DFT results

crystal & symmetry & case & functional & remark & common logarithm of the equilibrium pair formation constant at 100 °C (pairs over the product of unbound solutes, each normalised per host atom, at infinite dilution) & common logarithm of the equilibrium pair formation constant at 400 °C (pairs over the product of unbound solutes, each normalised per host atom, at infinite dilution) \\
\hline
Al & Fm-3m & Co-O pair (Co on Al's site and interstitial O), 108-site supercell & RPBE on rescaled r2SCAN geometries & not checked against measurements; takes r2SCAN's k-mesh correction, which is too large for this functional; too high if the lone guest has a lower state with a moment; may not be converged with the k-mesh; only an order of magnitude, with no vibrational entropy & 2.0 & 1.7 \\
Cu & Fm$\bar{3}$m, no. 225 & interstitial-substitutional H-S pair (S on the Cu site), 108-site supercell & PBEsol on rescaled r2SCAN geometries & not checked against measurements; only an order of magnitude, with no vibrational entropy & 1.0 & 1.0 \\